Computed values

* In-Ga-O in the amorphous phase (In:Ga at. ratio 3:1), Ga atom (bonded to 4 O; 3.74 Å from the defect) at an O vacancy (charge +2; the missing O was bonded to 4 In; nearest metals In at 2.3 Å, In at 2.3 Å, In at 2.5 Å, In at 3.0 Å and In at 3.2 Å): LAK on r2SCAN geometries (remark: such values missed their lab check; a learned potential made the glass; includes a lasting rearrangement of the glass) quadrupole coupling C_Q of ⁷¹Ga 13.0 MHz
* amorphous In-Ga-Zn oxide (In:Ga:Zn = 2:1:1), Ga atom (bonded to 5 O; 3.66 Å from the defect) at an O vacancy (charge 0; the missing O was bonded to 1 In, 1 Ga and 2 Zn; nearest metals In at 1.5 Å, Ga at 1.8 Å, Zn at 1.8 Å, Zn at 2.8 Å and Ga at 3.7 Å): HSE06 on r2SCAN geometries (remark: such values missed their lab check; a learned potential made the glass) quadrupole coupling C_Q of ⁷¹Ga 6.4 MHz
* amorphous Ga2O3, Ga atom (bonded to 5 O; 3.10 Å from the defect) at interstitial H (charge +1; as a hydroxyl; nearest metals Ga at 2.4 Å, Ga at 2.6 Å, Ga at 2.6 Å, Ga at 3.1 Å and Ga at 3.4 Å): r2SCAN meta-GGA (remark: such values missed their lab check; a learned potential made the glass; includes a lasting rearrangement of the glass) quadrupole coupling C_Q of ⁷¹Ga -16.0 MHz, field-gradient asymmetry η 0.40
* InGaZnO4 in the amorphous phase, Ga atom (bonded to 4 O; to 5 O without the defect; 2.09 Å from the defect) at an O vacancy holding one H (charge +1; as H on metal; the missing O was bonded to 1 In, 1 Ga and 2 Zn; nearest metals Zn at 2.1 Å, Ga at 2.1 Å, In at 2.1 Å, Zn at 2.3 Å and Zn at 3.3 Å): r2SCAN meta-GGA (remark: such values missed their lab check; a learned potential made the glass) quadrupole coupling C_Q of ⁷¹Ga -22.5 MHz, field-gradient asymmetry η 0.63
* amorphous indium gallium zinc oxide with an atomic ratio of In:Ga:Zn = 1:1:2, Ga atom (bonded to 4 O at 1.80 to 1.86 Å), defect-free, melt-quenched sample 5: r2SCAN meta-GGA (remark: such values missed their lab check; a learned potential made the glass) quadrupole coupling C_Q of ⁷¹Ga -13.1 MHz, field-gradient asymmetry η 0.82
* Ga-Zn-O in the amorphous phase (Ga:Zn at. ratio 2:1), Ga atom (bonded to 5 O at 1.83 to 2.17 Å), defect-free, melt-quenched sample 2: r2SCAN with semicore states (remark: such values missed their lab check; a learned potential made the glass) quadrupole coupling C_Q of ⁷¹Ga -22.3 MHz
* amorphous indium gallium zinc oxide with an atomic ratio of In:Ga:Zn = 4:2:3, Ga atom (neighbours O at 1.82, 1.87 and 1.89 Å; H at 1.58 Å; nearest metal Zn at 3.20 Å; 1.58 Å from the defect) at an O vacancy holding one H (charge -1; as H on metal; the missing O was bonded to 1 In, 1 Ga and 2 Zn; nearest metals In at 1.4 Å, In at 2.1 Å, In at 2.1 Å, Zn at 3.0 Å and Ga at 3.4 Å): r2SCAN meta-GGA (remark: such values missed their lab check; a learned potential made the glass; metals trap two of the electrons, and in HSE06 such forms are almost never as stable as charge +1) quadrupole coupling C_Q of ⁷¹Ga 17.4 MHz, field-gradient asymmetry η 0.66
* amorphous indium gallium zinc oxide with an atomic ratio of In:Ga:Zn = 1:3:2, Ga atom (neighbours O at 1.81, 1.82 and 1.84 Å; H at 1.69 Å; nearest metal Ga at 2.99 Å; 1.69 Å from the defect) at an O vacancy holding one H (charge +1; as H on metal; the missing O was bonded to 3 Ga; nearest metals Ga at 1.7 Å, Ga at 1.9 Å, Ga at 2.0 Å, Zn at 3.5 Å and Zn at 3.5 Å): r2SCAN meta-GGA (remark: such values missed their lab check; a learned potential made the glass) quadrupole coupling C_Q of ⁷¹Ga 22.7 MHz, field-gradient asymmetry η 0.64
* In-Ga-O in the amorphous phase (In:Ga at. ratio 1:1), Ga atom (bonded to 4 O; 3.54 Å from the defect) at interstitial H (charge -1; as H on metal; nearest metals In at 1.9 Å, In at 2.0 Å, Ga at 2.6 Å, In at 2.9 Å and Ga at 3.4 Å): LAK on r2SCAN geometries (remark: such values missed their lab check; a learned potential made the glass; usually not the lowest form at this charge; includes a lasting rearrangement of the glass) quadrupole coupling C_Q of ⁷¹Ga 26.7 MHz
* amorphous indium gallium zinc oxide with an atomic ratio of In:Ga:Zn = 2:1:3, Ga atom (with a share of the trapped electrons; neighbours O at 1.83, 1.89 and 1.95 Å; nearest metal In at 2.63 Å; 2.14 Å from the defect) at an O vacancy holding one H (charge -1; as H on metal; the missing O was bonded to 2 In, 1 Ga and 1 Zn; nearest metals In at 2.1 Å, Zn at 2.1 Å, Ga at 2.1 Å, In at 2.2 Å and Zn at 3.3 Å): r2SCAN meta-GGA (remark: such values missed their lab check; a learned potential made the glass; metals trap two of the electrons, and in HSE06 such forms are almost never as stable as charge +1; includes a lasting rearrangement of the glass; the sign means little, as η is near 1) quadrupole coupling C_Q of ⁷¹Ga 19.5 MHz, field-gradient asymmetry η 0.88
* amorphous In-Ga oxide (In:Ga = 1:5), Ga atom (bonded to 5 O; 3.55 Å from the defect) at interstitial H (charge -1; as a hydroxyl; nearest metals Ga at 2.4 Å, Ga at 2.7 Å, In at 2.7 Å, Ga at 2.9 Å and Ga at 3.6 Å): HSE06 on r2SCAN geometries (remark: such values missed their lab check; a learned potential made the glass; metals trap two of the electrons, and in HSE06 such forms are almost never as stable as charge +1; includes a lasting rearrangement of the glass) quadrupole coupling C_Q of ⁷¹Ga -11.0 MHz
* amorphous indium gallium zinc oxide with an atomic ratio of In:Ga:Zn = 2:3:1, Ga atom (bonded to 4 O; 3.61 Å from the defect) at an O vacancy (charge 0; the missing O was bonded to 1 In, 1 Ga and 1 Zn; nearest metals Ga at 1.4 Å, Zn at 2.0 Å, In at 2.0 Å, In at 3.3 Å and Zn at 3.4 Å): r2SCAN meta-GGA (remark: such values missed their lab check; a learned potential made the glass; the sign means little, as η is near 1) quadrupole coupling C_Q of ⁷¹Ga 16.6 MHz, field-gradient asymmetry η 0.94
* Ga-Zn-O in the amorphous phase (Ga:Zn at. ratio 5:1), Ga atom (bonded to 4 O; to 5 O without the defect; 2.61 Å from the defect) at interstitial H (charge -1; as a hydroxyl; nearest metals Ga at 2.5 Å, Ga at 2.6 Å, Ga at 2.6 Å, Ga at 2.7 Å and Ga at 2.8 Å): HSE06 on r2SCAN geometries (remark: such values missed their lab check; a learned potential made the glass; metals trap two of the electrons, and in HSE06 such forms are almost never as stable as charge +1) quadrupole coupling C_Q of ⁷¹Ga -21.1 MHz
* In-Ga-O in the amorphous phase (In:Ga at. ratio 1:2), Ga atom (bonded to 5 O at 1.91 to 1.96 Å), defect-free, melt-quenched sample 2: r2SCAN meta-GGA (remark: such values missed their lab check; a learned potential made the glass) quadrupole coupling C_Q of ⁷¹Ga 15.6 MHz, field-gradient asymmetry η 0.27
* Ga-Zn-O in the amorphous phase (Ga:Zn at. ratio 1:5), Ga atom (bonded to 4 O at 1.82 to 1.91 Å), defect-free, melt-quenched sample 1: r2SCAN with semicore states (remark: such values missed their lab check; a learned potential made the glass) quadrupole coupling C_Q of ⁷¹Ga 19.8 MHz
* amorphous indium gallium zinc oxide with an atomic ratio of In:Ga:Zn = 1:1:4, Ga atom (bonded to 5 O; 3.61 Å from the defect) at interstitial H (charge -1; as H on metal; nearest metals Zn at 1.7 Å, In at 1.8 Å, Zn at 2.6 Å, Ga at 3.2 Å and Zn at 3.2 Å): LAK on r2SCAN geometries (remark: such values missed their lab check; a learned potential made the glass; usually not the lowest form at this charge) quadrupole coupling C_Q of ⁷¹Ga 25.5 MHz